Calculated properties

Task: estimate the r2SCAN+rVV10 with HSE06 band edges result for Cd on In's site in CdIn4As4S (space group R3m) (site 3a at 0 0 0.4, in the growth that favours it most).
Answer: E_form (E_F at midgap) 0.23 eV

Task: estimate the r²SCAN result for the (110) surface of AuBe (space group P213) (ending in Be over AuBe).
Answer: surface energy σ 1.39 J/m^2

Q: What does r2SCAN+rVV10 give for AsP (space group R3m)?
A: The layer thickness z_max − z_min from atomic coordinates is 1.30 Å, the relaxation strain of the exfoliated layer is -5.9 %, the center-to-center distance between adjacent layers in the bulk is 3.34 Å and the min. interlayer contact length is 3.00 Å.

Task: estimate the r2SCAN with HSE06 band edges result for a manganese-site vacancy in 2-MnP₄ (remark: further charges may be stable).
Answer: PL band width W(300 K) for hole capture by the -2 state 0.23 eV

Q: What does r2SCAN with HSE06 band edges give for As on Li's site in LiAsF6 (space group R-3) (remark: further charges may be stable)?
A: The zero-phonon energy for hole capture at a centre of charge 0 is 4.42 eV, the Franck-Condon shift d_FC for capture of a hole by a center of charge 0 is 2.07 eV, the mean energy of the phonons coupled to hole capture by a centre of charge 0 is 44 meV, the classical nonradiative hole-trapping barrier (defect charge 0 before capture) is 0.67 eV, the emission maximum assuming radiative hole capture by a center of charge 0 is 2.35 eV and the PL band width W(300 K) for hole capture by the 0 state is 0.85 eV.

Q: What does HSE give for lanthanum on the zirconium site next to chlorine on the oxygen site in m-O₂Zr?
A: The metastable donor level (+/0) above E_v is 0.64 eV and the metastable donor level (+/0) below E_c is 4.56 eV.

Task: estimate the HSE result for the (110) surface plane of CaO₁₂Pd₃Ti₄ (space group Im3̄) (top layer 2 O, then O, from the bulk band edges).
Answer: EA 4.67 eV

Task: estimate the r²SCAN result for the (101) surface plane of MoP (space group I4₁md) (top layer P, then Mo).
Answer: mean specific surface energy 2.30 J/m^2 and average isotropic surface stress (positive = tensile) 2.4 N/m

Q: What does r²SCAN give for the (101̄0) surface plane of HoInMg (space group P6̄2m) (top layer In, then Ho and, on the other side, top layer Mg, then HoInMg)?
A: The mean specific surface energy is 1.22 J/m^2 and the average isotropic surface stress (positive = tensile) is 0.7 N/m.

Task: estimate the HSE result for a phosphorus-site vacancy in AgGeP₃Si (space group Cm) (site 2a at 0.5 0 0.29).
Answer: acceptor level (0/-) above E_v 0.04 eV and acceptor level (0/-) below E_c 0.27 eV

Q: What does r2SCAN+rVV10 with HSE06 band edges give for a nitrogen-site vacancy in C₆H₃N₂SBr (space group P1̄) (site 2i at 0.31 0.73 0.94)?
A: The number of unpaired spins in charge state +1 is 0.00, the number of unpaired spins in charge state 0 is 1 and the number of unpaired spins in charge state -1 is 0.00.

Task: estimate the r²SCAN result for a neutral niobium-site vacancy in L12 Ir₃Nb (Nb-rich).
Answer: unrelaxed defect formation energy 4.69 eV and net magnetic moment change Δμ 0.0 μB